Calculations on rhombohedral LuGaB<sub>2</sub>O<sub>6</sub> (R-3) ((0001) in-plane biaxial strain of +1.5%) with DFT-HSE06 yield a computed bandgap energy of 6.72 eV.

Calculations on hexagonal Hf<sub>4</sub>GaGeC<sub>2</sub> (P-6m2) with DFT-PBEsol (remark: without LO-TO splitting) yield a maximum zone-center phonon frequency (no LO-TO splitting) of 606 cm^-1.

With DFT (LDA), we obtain for orthorhombic osmium(IV) chloride (OsCl<sub>4</sub>) (Cmmm) ((001) in-plane biaxial strain of +2%) a computed bandgap energy of 0.25 eV.

With DFT-r2SCAN, we obtain for Nb4N3 (Cmmm) a formation energy of -1.13 eV/atom.

Calculations on rhombohedral Pb<sub>3</sub>ZnSTe<sub>3</sub> (R3m) with DFT-HSE06 yield a computed direct gap E<sub>g</sub>,dir of 1.795 eV, a directional harmonic mean hole mass ⟨1/m<sub>h</sub>*⟩⁻¹ of 0.645 m_e and a median energy of optical excitations of 4.299 eV.

With DFT-PBEsol, we obtain for tetragonal Co<sub>6</sub>AlGa (P4/mmm) ((110) in-plane biaxial strain of -0.75%) a net magnetic moment μ of 0.89 Bohr magnetons per atom.

Calculations on monoclinic Ir<sub>3</sub>PtAl<sub>4</sub> (P2/m) with DFT (LDA) (remark: doubtful: it includes the strain energy of another functional's geometry) yield a formation energy of -0.81 eV/atom.

Calculations on hexagonal dinickel germanide (Ni<sub>2</sub>Ge) (P6<sub>3</sub>/mmc) (+1.6% [11-20] uniaxial strain, lateral dimensions fixed) with v2-sregTM yield a computed bandgap energy of 0.00 eV.